Simulation summary

When an In atom (neighbours O at 2.08, 2.18, 2.20, 2.31 and 2.34 Å; H at 1.81 Å; nearest metal Ga at 3.10 Å; 1.81 Å from the defect) at an O vacancy holding one H (charge +1; as H on metal; the missing O was bonded to 3 In; nearest metals In at 2.0 Å, In at 2.2 Å, In at 2.5 Å, Ga at 3.4 Å and In at 3.4 Å) in amorphous In-Ga oxide (In:Ga = 1:1) is calculated with HSE06 on r²SCAN geometries (remark: such values missed their lab check, which had only other elements; a learned potential made the glass), the QCC C_Q for In-115 is -212 MHz and the EFG asymmetry parameter η is 0.54.

When a Ga atom (neighbours O at 1.88, 1.90, 1.95 and 2.01 Å; H at 1.67 Å; nearest metal In at 2.95 Å; 1.67 Å from the defect) at an O vacancy holding two H (charge 0; as two H on metals; the missing O was bonded to 2 In, 1 Ga and 1 Zn; nearest metals Ga at 2.1 Å, In at 2.2 Å, Zn at 2.3 Å, In at 2.5 Å and Zn at 3.2 Å) in amorphous InGaZnO4 is calculated with LAK ΔSCF on r²SCAN geometries (remark: not checked against measurements; a learned potential made the glass), the Ga 2p BE shift vs. mean Ga BE of the defect-free film is 0.09 eV.

We ran r²SCAN+rVV10 on the etch step (*C)3SiH + OH(g) → (*C)3Si• + H2O(g) (OH• taking H) on H-covered 4H-SiC(0001) with one adatom bound to each topmost Si (simulation cell of 0.98 nm²) (remark: this method missed its lab check on barriers; a lower path may exist; no saddle was found; on the hexagonally stacked one of this polytype's two terraces; semilocal DFT tends to lower or remove radicals' barriers) and found that its reaction barrier relative to the initial structure of the pathway is 0.00 eV and its effective barrier (largest energy rise from an earlier to a later state along the pathway, including desorption) is 0.16 eV.

We ran optB88-vdW//r²SCAN+rVV10 on the reaction Hf(OtBu)4 → Hf(OtBu)3* + OtBu* (Hf(OtBu)4 = tetrakis(tert-butoxo)hafnium) at a full inhibitor layer of pyridine (bound by pyridine → C5H4N* + ½ H2; 4.7 per nm²) on clean copper (111) surface (A = 1.48 nm² per cell) (remark: not checked against measurements; a surface atom is drawn up, over an unknown barrier; from a constrained structure, not a true saddle) and found that its apparent activation energy relative to the separated reactants is 2.79 eV, its activation barrier from the adsorbed state is 3.96 eV and its ΔE‡ shift of the TS level by the inhibitor (inhibited − uninhibited, best site on each) is 3.55 eV.

When a complex of a substitutional magnesium impurity at the gallium site and a substitutional boron impurity at the gallium site (MgGa–BGa) in gallium nitride (charge -1, C1 symmetry, local vibrational mode: the highest of 8) is calculated with HSE06 at r²SCAN's lattice, the harmonic vibrational wavenumber is 821 1/cm.

When the gas-phase ion-pair formation e⁻ + AlCl(OtBu) → Al(OtBu)⁺ + Cl⁻ + e⁻ is calculated with CCSD(T)//ωB97X-D3(BJ) (remark: not checked against measurements), the 0 K thermochemical limit for the reaction is 7.95 eV.

We ran DFT-r2SCAN on HfO2:Eu (Pca2₁, 12.5% cation-site substitution, 3.12% of O sites vacant for charge balance) (fully relaxed, one Hf28Eu4O62 special quasirandom structure (SQS), single-domain, x_1 along the long axis and x_3 along P, with P referenced to fluorite) (remark: not checked against measurements) and found that its elastic constant C44 is 79 GPa, its elastic constant C55 is 60 GPa and its elastic constant C66 is 102 GPa.

When the F_O defect in amorphous Ga2O3 (3-fold O site, pre-defect bonds to Ga of 1.83/1.93/1.95 Å) is calculated with DFT-r2SCAN (remark: a learned potential made the glass; not checked against measurements; one site in one model), the E_CBM - E(−1/+1) is -0.61 eV.

When the reaction Co(CH3NC(CH2)NCH3)(Me-amd)* → Co(Me-amd)* + CH3NC(CH2)NCH3* on Si-terminated CoSi2(111) (Me-amd: N,N'-dimethylacetamidinate) is calculated with RPBE//rev-vdW-DF2 (remark: this method puts whole depositions too far uphill), the energy of reaction with all species adsorbed separately is -0.92 eV.

We ran ωB97X-D3(BJ) on gaseous ZnCl(NEtMe) (name: chloro(ethylmethylamido)zinc) and found that its Zn partial atomic charge (Hirshfeld) is 0.53 e, its Cl partial atomic charge (Hirshfeld) is -0.31 e and its Hirshfeld charge on the NEtMe ligand is -0.21 e.

When the reaction GeH2(g) + Cl* → GeH2Cl* (insertion in a surface bond) at a surface Si atom on Si(001)-(2×1)-Cl surface (A = 2.36 nm² per surface cell) is calculated with RPBE//r²SCAN+rVV10 (remark: not checked against measurements), the activation energy from the adsorbed state is 0.02 eV, the TS energy vs. separated reactants is 0.32 eV, the E_a,rev is 1.16 eV and the E_a,overall (largest energy increase from any state to a later one) is 0.32 eV.

We ran r²SCAN+rVV10 on adsorbed H2O2 on an unsupported WSe2 monolayer (not dissociated, surface concentration 0.66E14 cm-2) and found that its shortest H-bond distance r(H···Se), adsorbate O-H donor is 2.68 Å, its largest change in O–H bond distance upon adsorption is 0.004 Å and its largest change in O-O bond length on adsorption is -0.002 Å.